compound & method & remark & result \\
\hline
Rh (111)/Zr-ended SrZrO$_3$ (101) (orthorhombic perovskite structure) interface & r2SCAN+rVV10 & this method failed a lab check: a work of adhesion's change between two substrates & work of separation (WoS) 1.61 J m-2; W$_{ad}$ (capped at 2γ_metal) 1.61 J m-2; contact angle θ 113 degrees \\
Pbca PdS2(001) on P4/nmm WO3(001) & r2SCAN+rVV10 & - & work of interfacial separation 0.31 J m-2; shortest interfacial contact distance 2.72 Å; interface dipole potential step ΔV -1.34 eV \\
monoclinic ScNbO₄ (010)/hexagonal BaNiO₃ (112̄0) junction & r2SCAN+rVV10 & - & work of interfacial separation 1.39 J m-2; shortest interfacial contact distance 2.17 Å; interface dipole potential step ΔV 1.12 eV \\
cubic FeCo (110)/hexagonal CdS (10$\bar{1}$0) & r2SCAN+rVV10 & this method failed a lab check: work of separation & work of interfacial separation 1.63 J m-2 \\
tetragonal HgCdTe$_2$ (100) [zincblende (110)]/cubic SrO (100) & r2SCAN+rVV10 & - & work of interfacial separation 0.41 J m-2; shortest interfacial contact distance 2.22 Å; interface dipole potential step ΔV 2.00 eV \\
Fd-3m LiGa(100) on Pm-3m Ca3SnO(100) & r2SCAN+rVV10 & this method failed a lab check: work of separation & work of interfacial separation 1.01 J m-2 \\
cubic CuI (110)/tetragonal InGaAs$_2$ (112) [zincblende (110)], coincidence cell 2 & r2SCAN+rVV10 & - & work of separation (WoS) 0.90 J m-2; shortest interfacial contact distance 2.31 Å; interfacial dipole shift -0.06 eV \\
Cmcm SrSn(010) on P63/mmc Nb2AlC(0001) & r2SCAN+rVV10 & - & work of interfacial separation 1.83 J m-2; shortest interfacial contact distance 2.75 Å; CPD -2.70 eV \\
cubic CdS (110)/trigonal TiS$_2$ (0001) & r2SCAN+rVV10 & - & work of interfacial separation 0.27 J m-2; shortest interfacial contact distance 2.96 Å; interface dipole potential step ΔV -0.01 eV \\
hexagonal ZrNi$_3$ (10$\bar{1}$0)/trigonal Se (10$\bar{1}$0) & r2SCAN+rVV10 & this method failed a lab check: work of separation & work of interfacial separation 2.95 J m-2 \\
tetragonal YSi$_2$ (001)/hexagonal WSe$_2$ (0001) & r2SCAN+rVV10 & this method failed a lab check: work of separation & work of interfacial separation 0.34 J m-2 \\
delafossite PtCoO$_2$ (11$\bar{2}$0)/tetragonal HgCdTe$_2$ (001) [zincblende (100)] & r2SCAN+rVV10 & this method failed a lab check: work of separation & work of interfacial separation 1.04 J m-2 \\
Im-3m Nb(110) on Cmcm ZrTe5(010) & r2SCAN+rVV10 & - & work of interfacial separation 1.59 J m-2; shortest interfacial contact distance 2.71 Å; CPD 0.24 eV \\
R-3m SrZrN2(10-14) on R3m InSe(0001) & r2SCAN+rVV10 & - & work of interfacial separation 0.46 J m-2; shortest interfacial contact distance 3.16 Å \\
1T'-MoTe$_2$ (001)/orthorhombic Sn$_2$S$_3$ (001) & r2SCAN+rVV10 & this method failed a lab check: work of separation & work of interfacial separation 0.24 J m-2 \\
orthorhombic PbZrO$_3$ (001)/cubic ScNiSb (100) & r2SCAN+rVV10 & - & work of interfacial separation 1.84 J m-2; shortest interfacial contact distance 1.86 Å; interface dipole potential step ΔV -1.47 eV \\
Pm-3n Mo3Ga(110) on Pm-3m BaSnO3(110) & r2SCAN+rVV10 & this method failed a lab check: work of separation & work of interfacial separation 3.13 J m-2 \\
cubic ZrN (100)/L-Mg$_2$NF (001) & r2SCAN+rVV10 & this method failed a lab check: work of separation & work of interfacial separation 0.81 J m-2 \\
tetragonal Rb$_2$CaH$_4$ (001)/stannite Cu$_2$CdSnTe$_4$ (001) & r2SCAN+rVV10 & - & work of interfacial separation 0.57 J m-2; shortest interfacial contact distance 1.60 Å; interface dipole potential step ΔV -1.96 eV \\
P63/mmc Hf(0001) on R-3m Bi2Se3(0001) & r2SCAN+rVV10 & this method failed a lab check: work of separation & work of interfacial separation 2.75 J m-2 \\
cubic LaS (100)/fcc Co (111) & r2SCAN+rVV10 & - & work of interfacial separation 2.06 J m-2; shortest interfacial contact distance 2.59 Å; CPD -3.16 eV \\
cubic KHgF$_3$ (100)/tetragonal Sr$_3$Ti$_2$O$_7$ (001) & r2SCAN+rVV10 & - & work of interfacial separation 1.41 J m-2; shortest interfacial contact distance 2.10 Å; interface dipole potential step ΔV 1.55 eV \\
cubic AlAs (110)/cubic CrN (100) & r2SCAN+rVV10 & - & work of interfacial separation 1.02 J m-2; shortest interfacial contact distance 1.94 Å; interface dipole potential step ΔV 1.03 eV \\
trigonal Te (10$\bar{1}$0)/monoclinic Li$_3$TaO$_4$ (001) & r2SCAN+rVV10 & - & work of interfacial separation 0.32 J m-2; shortest interfacial contact distance 2.89 Å; interface dipole potential step ΔV -0.24 eV \\
tetragonal YSi$_2$ (001)/hexagonal LaSeF (10$\bar{1}$0) & r2SCAN+rVV10 & this method failed a lab check: work of separation & work of interfacial separation 0.34 J m-2 \\
Ti (0001)/TiSi (001) (FeB structure) interface & r2SCAN+rVV10 & this method failed its lab check & work of separation (WoS) 4.32 J m-2; W$_{ad}$ (capped at 2γ_metal) 4.32 J m-2 \\
Pm-3m Sc3InN(110) on Pnma LaYO3(001) & r2SCAN+rVV10 & this method failed a lab check: work of separation & work of interfacial separation 2.21 J m-2 \\
P63/mmc Ti(10-11) on I-42d ZnSnAs2(110) & r2SCAN+rVV10 & this method failed a lab check: work of separation & work of interfacial separation 2.92 J m-2 \\
hexagonal Ru (10$\bar{1}$0)/monoclinic Ba$_2$ZnO$_3$ (001) & r2SCAN+rVV10 & this method failed a lab check: work of separation & work of interfacial separation 1.50 J m-2 \\
VSe$_2$Br$_2$ bilayer & r2SCAN+rVV10 & this method failed a lab check: work of separation & interlayer separation energy 0.232 J m-2 \\
Ag(001) on WSi2(101) (molybdenum disilicide structure) & r2SCAN+rVV10 & - & work of separation (WoS) 2.35 J m-2; W$_{ad}$ (capped at 2γ_metal) 2.35 J m-2; contact angle θ 36 degrees; interfacial separation 1.92 Å \\
pyrochlore Gd$_2$Ti$_2$O$_7$ (110)/cubic Ge (110) & r2SCAN+rVV10 & - & work of interfacial separation 0.79 J m-2; shortest interfacial contact distance 1.92 Å; interface dipole potential step ΔV -1.38 eV \\